Simulation summary

Task: estimate the PBEsol result for Au2MnRhS4 (space group P2/c) (superlattice, 2/2 stacking).
Answer: mean nearest-neighbour (NN) distance of rhodium for a coordination number of 6 2.352 Å and mean nearest-neighbour (NN) distance of manganese for a coordination number of 6 2.297 Å